First-principles data

crystal  symmetry  functional  result
TeO2  Ima2  r²SCAN  Te 5s orbital occupancy per atom 1.4; normalized first moment of the occupied Te 5s projected density of states about the VBM -8.40 eV; Te 5p orbital occupancy per atom 1.9; normalized first moment of the occupied Te 5p projected density of states about the VBM -4.68 eV; O 2p orbital occupancy per atom 5.0; normalized first moment of the occupied O 2p projected density of states about the VBM -3.06 eV
Ba2AgNpSe5  Cmc21  r²SCAN+rVV10  Ag 4d orbital occupancy per atom 9.7; normalized first moment of the occupied Ag 4d projected density of states about the VBM -3.75 eV; Ba 5p orbital occupancy per atom 6.0; normalized first moment of the occupied Ba 5p projected density of states about the VBM -12.52 eV; Np 6d orbital occupancy per atom 2.5; Np 5f orbital occupancy per atom 4.0
Ba3InRu2O9  P63/mmc  r²SCAN  Ru 4d orbital occupancy per atom 5.7; normalized first moment of the occupied Ru 4d projected density of states about the VBM -4.41 eV; O 2p orbital occupancy per atom 5.0; normalized first moment of the occupied O 2p projected density of states about the VBM -3.45 eV
Tl2ReOCl5  I4mm  r²SCAN+rVV10  O 2p orbital occupancy per atom 4.4; normalized first moment of the occupied O 2p projected density of states about the VBM -5.63 eV; Cl 3p orbital occupancy per atom 5.3; normalized first moment of the occupied Cl 3p projected density of states about the VBM -3.48 eV
Ag5Au3S4  P1  r²SCAN  Ag 4d orbital occupancy per atom 9.8; normalized first moment of the occupied Ag 4d projected density of states about the VBM -3.80 eV; Au 5d orbital occupancy per atom 9.5; normalized first moment of the occupied Au 5d projected density of states about the VBM -3.82 eV; S 3p orbital occupancy per atom 4.8; normalized first moment of the occupied S 3p projected density of states about the VBM -3.61 eV
ScMgIrCu  F-43m  r²SCAN  Sc 3d orbital occupancy per atom 2.0; Sc 3d-band center vs. EF (occupied states) -2.61 eV; Ir 5d orbital occupancy per atom 8.4; Ir 5d-band center vs. EF (occupied states) -2.61 eV; Cu 3d orbital occupancy per atom 9.8; Cu 3d-band center vs. EF (occupied states) -3.30 eV
RbHg2RuBr8  P-1  r²SCAN+rVV10  Rb 4p orbital occupancy per atom 6.0; normalized first moment of the occupied Rb 4p projected density of states about the VBM -10.38 eV; Hg 5d orbital occupancy per atom 10; normalized first moment of the occupied Hg 5d projected density of states about the VBM -6.51 eV; Ru 4d orbital occupancy per atom 6.8; normalized first moment of the occupied Ru 4d projected density of states about the VBM -2.26 eV
cubic Laves phase GdIr2  -  r²SCAN  Gd 5d orbital occupancy per atom 2.2; Gd 5d-band center vs. EF (occupied states) -3.03 eV; Gd 4f orbital occupancy per atom 7.1; Gd 4f-band center vs. EF (occupied states) -4.97 eV; Ir 5d orbital occupancy per atom 7.9; Ir 5d-band center vs. EF (occupied states) -2.98 eV